{"compound": "SnSb2S2Te2", "space_group": "R3m", "system": "+1.6% uniaxial strain along [1-100]", "method": "rVV10", "remark": "without LO-TO splitting", "maximum zone-center phonon frequency (no LO-TO splitting) [1/cm]": 220}
{"compound": "Au5LaZn", "space_group": "I-4m2, tetragonal", "method": "HSE12s+SOC", "theoretical energy band gap [eV]": 0.00}
{"compound": "CdCsNaS2", "space_group": "I-4m2, tetragonal", "method": "PBEsol", "mean long-wavelength refractive index": 2.185}
{"compound": "AgCa2Pd2", "space_group": "Immm, orthorhombic", "method": "PET-OMAD-S (machine-learned potential)", "formation energy per atom [eV per atom]": -0.57}
{"compound": "HfK2Li2Se4", "space_group": "C2/m, monoclinic", "method": "WC", "formation energy per atom [eV per atom]": -1.32}
{"compound": "S5SeTi2Zr", "space_group": "P3m1, trigonal", "method": "r2SCAN+SOC", "remark": "doubtful: it includes the strain energy of another functional's geometry", "formation energy per atom [eV per atom]": -1.57}
{"compound": "MoSSe3Ti", "space_group": "P3m1, trigonal", "method": "BEEF-vdW", "formation energy per atom [eV per atom]": -0.86}
{"compound": "IrNb6Pt", "space_group": "Pm-3, cubic", "method": "PBEsol", "formation energy per atom [eV per atom]": -0.43}
{"compound": "Cu2HgSnTe4", "space_group": "I-42m, tetragonal", "system": "[110]–[001] shear strain: +0.75%", "method": "HSEsol", "theoretical energy band gap [eV]": 0.28}
{"compound": "Fe2RuAl3", "space_group": "P4/mmm", "method": "HSE06", "remark": "doubtful: it relaxed to a cell whose proportions differ from the given one's by over 8%", "volume [Å3/atom]": 13.3}
{"compound": "ZrNbMo", "space_group": "Imma", "method": "PBEsol", "volume [Å3/atom]": 18.6}
{"compound": "Br6GePbRb2", "space_group": "R-3, rhombohedral", "system": "at 3 gigapascals", "method": "HSE06", "theoretical minimum vertical band gap [eV]": 1.747}